formula & space group & case & functional & remark & energy of formation [eV] \\
\hline
ordered Sn₀.₅Ge₀.₅Se & Cm & neutral Sn-site vacancy (site 2 of 4), relative to the pure elements, supercell of 48 atoms & r2SCAN & doubtful: the cells may differ in a second way, such as a distortion that only some of them made, so their differences needn't come from the stated change & 0.58 \\
GaIrO₄ & I4₁md & neutral native O interstitial, relative to the pure elements, supercell of 24 atoms & LDA & doubtful: it includes the strain energy of another functional's geometry & 2.23 \\
ULi₂S₃ & C2/m & neutral Li-site vacancy (site 2 of 3), relative to the pure elements, supercell of 36 atoms & PBEsol & - & 2.00 \\
ZrGe2Si3N8 & Cc & neutral Si-on-Ge antisite (site 2 of 2), 28-atom cell, from the pure elements & r2SCAN & - & -2.62 \\